With transition-state theory on r2SCAN+rVV10, we obtain for the reaction benzaldehyde → C7H5O* + H* (by C-H scission) on bare Mo(110) (1.12 nm² cell, gas at 10 Pa) (remark: this method missed its lab check on sticking probabilities) a Arrhenius activation energy of the reaction from the adsorbed state (250 °C) of 0.60 eV, a log10 of the prefactor of the reaction from the adsorbed state in s⁻¹ (250 °C) of 13.0, a log10 of the rate constant of the reaction from the adsorbed state in s⁻¹ (250 °C) of 7.3, a log10 of the reverse rate constant in s⁻¹ (250 °C) of 4.2 and a log10 of the reaction probability per collision (250 °C) of 0.0.
With transition-state theory on ωB97M-V//r2SCAN+rVV10, we obtain for the reaction Hf(MeCp)2Me(OMe) → Hf(MeCp)2(OMe)* + Me* (opening one of the surface's Si-O bonds; Hf(MeCp)2Me(OMe) = methoxo(methyl)bis(methylcyclopentadienyl)hafnium) on amorphous SiO2 with 4.1 Si-CH3 per nm² (1.45 nm² cell, gas at 10 Pa) (remark: r2SCAN+rVV10 missed its lab check on sticking probabilities; a lower path may exist; may include the release of crowding strain; one patch of a glass that a learned potential made; the slab may have a lower form) a Arrhenius activation energy of the reaction from the adsorbed state (250 °C) of 1.99 eV, a log10 of the rate constant of the reaction from the adsorbed state in s⁻¹ (250 °C) of -8.6, a log10 of the reverse rate constant in s⁻¹ (250 °C) of -10.1 and a log10 of the reaction probability per collision (250 °C) of -20.0.
With transition-state theory on r2SCAN+rVV10, we obtain for the reaction IMe → C5H7N2* + H* (by C-H scission, on the surface's metal atoms; IMe = 1,3-dimethylimidazol-2-ylidene) on pristine TiN(100) (1.16 nm² cell, gas at 10 Pa) (remark: this method missed its lab check on sticking probabilities) a Arrhenius activation energy of the reaction from the adsorbed state (250 °C) of 1.34 eV, a log10 of the prefactor of the reaction from the adsorbed state in s⁻¹ (250 °C) of 12.6, a log10 of the rate constant of the reaction from the adsorbed state in s⁻¹ (250 °C) of -0.3, a log10 of the reverse rate constant in s⁻¹ (250 °C) of -0.1 and a log10 of the reaction probability per collision (250 °C) of -3.9.
With transition-state theory on rev-vdW-DF2//r2SCAN+rVV10, we obtain for the reaction FC6H4NH2 → C6H5FN* + H* (by N-H scission) on clean Cu(111) (0.88 nm² cell, gas at 10 Pa) (remark: this method missed its lab check on sticking probabilities) a Arrhenius activation energy of the reaction from the adsorbed state (250 °C) of 1.36 eV, a log10 of the rate constant of the reaction from the adsorbed state in s⁻¹ (250 °C) of 0.1, a log10 of the reverse rate constant in s⁻¹ (250 °C) of 4.6 and a log10 of the reaction probability per collision (250 °C) of -9.9.
With transition-state theory on optB88-vdW//r2SCAN+rVV10, we obtain for the reaction O-H* + Hf(MeCp)2Me2 → O-Hf(MeCp)2Me* + CH4 (Hf(MeCp)2Me2 = dimethylbis(methylcyclopentadienyl)hafnium) on native oxide of tungsten, modeled as amorphous WO3 with 4.1 OH per nm² (1.46 nm² cell, gas at 10 Pa) (remark: r2SCAN+rVV10 missed its lab check on sticking probabilities; one patch of a glass that a learned potential made) a Arrhenius activation energy of the reaction from the adsorbed state (250 °C) of 0.23 eV, a log10 of the rate constant of the reaction from the adsorbed state in s⁻¹ (250 °C) of 9.6, a log10 of the reverse rate constant in s⁻¹ (250 °C) of -9.3 and a log10 of the reaction probability per collision (250 °C) of 0.0.
Calculations on the reaction aniline → C6H6N* + H* (by C-H scission) on pristine RuO2(110) (1.18 nm² cell, gas at 10 Pa) with transition-state theory on rev-vdW-DF2//r2SCAN+rVV10 (remark: this method missed its lab check on sticking probabilities; its electronic state is in doubt; r2SCAN+rVV10's magnetism here may be an artefact; with estimated vibrations) yield a Arrhenius activation energy of the reaction from the adsorbed state (250 °C) of 0.47 eV, a log10 of the rate constant of the reaction from the adsorbed state in s⁻¹ (250 °C) of 8.2, a log10 of the reverse rate constant in s⁻¹ (250 °C) of 8.2 and a log10 of the forward rate per site in s⁻¹, ignoring the reverse reaction (250 °C) of 4.4.
Calculations on the reaction MoO2Cl2 → MoO2Cl* + Cl* at a full inhibitor layer of trimethoxy(propyl)silane (bound by Si(nPr)(OMe)3 → SiC6H15O3* + ½ H2; 1.8 per nm²) on clean Pt(111) (1.67 nm² cell, gas at 10 Pa) with transition-state theory on optB88-vdW//r2SCAN+rVV10 (remark: not checked against measurements; from a constrained structure, not a true saddle; the top may be a constrained point on the way into the layer; with estimated vibrations) yield a Arrhenius activation energy of the reaction from the adsorbed state (400 °C) of 0.24 eV, a log10 of the rate constant of the reaction from the adsorbed state in s⁻¹ (400 °C) of 11.3, a log10 of the reverse rate constant in s⁻¹ (400 °C) of 8.6 and a log10 of the forward rate per site in s⁻¹, ignoring the reverse reaction (400 °C) of 2.6.
With transition-state theory on rev-vdW-DF2//r2SCAN+rVV10, we obtain for the reaction O-H* + Ti(NMe2)4 → O-Ti(NMe2)3* + HNMe2 (Ti(NMe2)4 = tetrakis(dimethylamido)titanium) at a full inhibitor layer of aniline (bound by aniline + OH* → C6H6N* + H2O; 2.7 per nm²), less one molecule per cell, on OH-terminated amorphous TiO2 (4.1 OH nm⁻²) (1.46 nm² cell, gas at 10 Pa) (remark: not checked against measurements; one patch of a glass that a learned potential made; with estimated vibrations) a Arrhenius activation energy of the reaction from the adsorbed state (250 °C) of 0.74 eV, a log10 of the rate constant of the reaction from the adsorbed state in s⁻¹ (250 °C) of 6.0, a log10 of the reverse rate constant in s⁻¹ (250 °C) of -0.6 and a log10 of the reaction probability per collision (250 °C) of -3.8.
Calculations on the reaction O-H* + Hf(MeCp)2Me(OMe) → O-Hf(MeCp)2Me* + MeOH (Hf(MeCp)2Me(OMe) = methoxo(methyl)bis(methylcyclopentadienyl)hafnium) at a full inhibitor layer of bis(dimethylamino)dimethylsilane (bound by SiMe2(NMe2)2 + H* → SiC4H12N* + C2H7N; 1.7 per nm²), less one molecule per cell, on OH-terminated amorphous HfO2 (6.7 OH nm⁻²) (1.19 nm² cell, gas at 10 Pa) with transition-state theory on r2SCAN+rVV10 (remark: not checked against measurements; one patch of a glass that a learned potential made; with estimated vibrations) yield a Arrhenius activation energy of the reaction from the adsorbed state (250 °C) of 1.03 eV, a log10 of the prefactor of the reaction from the adsorbed state in s⁻¹ (250 °C) of 9.8, a log10 of the rate constant of the reaction from the adsorbed state in s⁻¹ (250 °C) of -0.1 and a log10 of the reaction probability per collision (250 °C) of -6.5.
With transition-state theory on rev-vdW-DF2//r2SCAN+rVV10, we obtain for the reaction O-H* + MoCl5 → O-MoCl4* + HCl at a full inhibitor layer of benzotriazole (bound by benzotriazole + OH* → C6H4N3* + H2O; 3.6 per nm²), less one molecule per cell, on OH-terminated amorphous Al2O3 (7.2 OH nm⁻²) (1.11 nm² cell, gas at 10 Pa) (remark: not checked against measurements; from a constrained structure, not a true saddle; one patch of a glass that a learned potential made; the slab has a lower form; the true top may be higher; with estimated vibrations) a Arrhenius activation energy of the reaction from the adsorbed state (400 °C) of 1.15 eV, a log10 of the rate constant of the reaction from the adsorbed state in s⁻¹ (400 °C) of 4.0 and a log10 of the reaction probability per collision (400 °C) of -5.2.
Calculations on the reaction [C5H9O2]* + MoO2Cl2 → Cl* + [C5H9O2]MoO2Cl at a full inhibitor layer of pivalic acid (bound by tBuCOOH + NH2* → C5H9O2* + NH3; 3.4 per nm²) on a-Si3N4 surface bearing 4.3 NH2 groups and 4.3 NH groups per nm² (1.16 nm² cell, gas at 10 Pa) with transition-state theory on optB88-vdW//r2SCAN+rVV10 (remark: not checked against measurements; a higher saddle may lie on the way; an unconfirmed saddle; its edge-sharing tetrahedra may be unusually reactive; one patch of a glass that a learned potential made; the slab has a lower form; with estimated vibrations) yield a Arrhenius activation energy of the reaction from the adsorbed state (400 °C) of 2.30 eV, a log10 of the rate constant of the reaction from the adsorbed state in s⁻¹ (400 °C) of -4.9 and a log10 of the reaction probability per collision (400 °C) of -19.3.
Calculations on the reaction O-H* + Ru(EtCp)2 → O-Ru(EtCp)* + EtCpH (Ru(EtCp)2 = bis(ethylcyclopentadienyl)ruthenium) at a full inhibitor layer of butanethiol (bound by BuSH + OH* → C4H9S* + H2O; 3.1 per nm²) on OH-terminated amorphous Ta2O5 (4.7 OH nm⁻²) (1.27 nm² cell, gas at 10 Pa) with transition-state theory on r2SCAN+rVV10 (remark: not checked against measurements; from a constrained structure, not a true saddle; one patch of a glass that a learned potential made; the slab has a lower form; with estimated vibrations) yield a Arrhenius activation energy of the reaction from the adsorbed state (250 °C) of 1.49 eV, a log10 of the prefactor of the reaction from the adsorbed state in s⁻¹ (250 °C) of 12.0, a log10 of the rate constant of the reaction from the adsorbed state in s⁻¹ (250 °C) of -2.3, a log10 of the reverse rate constant in s⁻¹ (250 °C) of 13.0 and a log10 of the reaction probability per collision (250 °C) of -13.5.